Simulation summary

compound; space group; functional; result
Ba2LaCo2TaO8; P2/m; r²SCAN+U; "m*h,a 0.88 mₑ; hole effective mass along [010] 1.0 mₑ"
Sc2SnSe4; C2/m; r²SCAN+rVV10; "valence-band hole effective mass at an angle of 12° to a 0.31 mₑ; effective mass of holes at 12° to the ab-plane normal 0.82 mₑ; hole effective mass along [010] 0.83 mₑ"
CuAlTeS; I2_12_12_1; r2SCAN meta-GGA; "m*h,a 0.61 mₑ; hole effective mass along [010] 0.83 mₑ; c-axis hole effective mass 1.9 mₑ"
GdRhO3; Pnma; r2SCAN meta-GGA; "hole effective mass along [010] 1.5 mₑ; m*h,a 3.1 mₑ; c-axis hole effective mass 4.0 mₑ"
Mg4TiN4; P-1; r2SCAN meta-GGA; "valence-band hole effective mass at an angle of 45° to a 1.7 mₑ; effective hole mass along a direction tilted 44° from the normal to the b–c plane 5.9 mₑ; effective mass of holes at 18° to the b-axis 11 mₑ"
Ag3Fe(AsO4)2; C2/m; r²SCAN+U; "effective mass of holes at 2° to the ab-plane normal 2.2 mₑ; hole effective mass along [010] 13 mₑ; valence-band hole effective mass at an angle of 2° to a 16 mₑ"
Tl4CeTe4; C2/m; r²SCAN+rVV10; "hole effective mass along [010] 0.41 mₑ; valence-band hole effective mass at an angle of 19° to a 1.0 mₑ; effective mass of holes at 19° to the ab-plane normal 6.6 mₑ"
Re3HS4; C2/m; r2SCAN meta-GGA; "hole effective mass mh* at 8° to the [10−1] axis 2.5 mₑ; hole effective mass along [010] 2.8 mₑ; hole effective mass mh* at 19° to the [101] axis 4.0 mₑ"
K6Cu2O5; C2/m; r2SCAN meta-GGA; mh* along [101] 1.3 mₑ
Cs2WCl2F4; C2/m; r²SCAN+U+rVV10; hole effective mass along [010] 6.4 mₑ
BaLaCuTeSe2; Cmcm; r²SCAN+rVV10; "m*h,a 0.32 mₑ; c-axis hole effective mass 1.3 mₑ; hole effective mass along [010] 3.5 mₑ"
SrAs2O4; C2/m; r²SCAN+rVV10; "hole effective mass along [010] 0.51 mₑ; hole effective mass mh* at 19° to the [101] axis 19 mₑ; hole effective mass mh* at 31° to the [10−1] axis 24 mₑ"
LaAuO2; R-3m; r2SCAN meta-GGA; "hole eff. mass (ab plane) 4.7 mₑ; c-axis hole effective mass 0.78 mₑ"
Tl3YPu2Te6; C2/m; r²SCAN+rVV10; "effective mass of holes at 6° to the ab-plane normal 0.50 mₑ; hole effective mass along [010] 0.67 mₑ; valence-band hole effective mass at an angle of 6° to a 0.76 mₑ"
VSeI; I-4m2; r²SCAN+rVV10; hole eff. mass (ab plane) 5.5 mₑ
Cu2MnSnTe3S; Cm; r²SCAN+rVV10; "effective hole mass along a direction tilted 13° from the c axis 0.30 mₑ; effective hole mass along a direction tilted 13° from the normal to the b–c plane 1.8 mₑ; hole effective mass along [010] 2.0 mₑ"
CsAg(SeO4)2; C2/m; r2SCAN meta-GGA; "hole effective mass along [010] 1.3 mₑ; effective hole mass along a direction tilted 19° from the normal to the b–c plane 5.9 mₑ"
KC3O4N5; P2_1/c; r2SCAN meta-GGA; m*h,a 15 mₑ
YBi3S6; P2_1/m; r²SCAN+rVV10; "effective hole mass along a direction tilted 6° from the c axis 0.70 mₑ; hole effective mass along [010] 1.1 mₑ; effective hole mass along a direction tilted 6° from the normal to the b–c plane 2.7 mₑ"
Ba2ZnTe2F2; P-4m2; r²SCAN+rVV10; hole eff. mass (ab plane) 0.68 mₑ
KHgBr2Cl; P2_1/m; r²SCAN+rVV10; "hole effective mass along [010] 2.0 mₑ; effective mass of holes at 12° to the ab-plane normal 2.0 mₑ; valence-band hole effective mass at an angle of 12° to a 3.5 mₑ"
LiAl5Se8; P-42m; r²SCAN+rVV10; hole eff. mass (ab plane) 0.70 mₑ
C16H18FNO2; C2; r²SCAN+rVV10; "hole effective mass along [010] 5.7 mₑ; effective mass of holes at 7° to the ab-plane normal 29 mₑ"
CsLiBeBr4; P2_1/m; r²SCAN+rVV10; "hole effective mass along [010] 0.53 mₑ; m*h,a 7.7 mₑ"